Calculated properties

Compound	Symmetry	Theory	Result
VPdAu	I4mm	r2SCAN	modulus of elasticity in shear 58.0 GPa; elastic modulus 155 GPa; lateral contraction ratio ν 0.33; mass density 12.6 g/cm3; modulus of hydrostatic compression 154 GPa; universal elastic anisotropy index 0.59
CsThS₂F	P2₁/m	r2SCAN+rVV10	per-atom electron population of the occupied S(3p) states 4.7; centre of gravity of the occupied S 3p states with respect to the top of the valence band -0.86 eV; per-atom electron population of the occupied F(2p) states 5.5; centre of gravity of the occupied F 2p states with respect to the top of the valence band -4.08 eV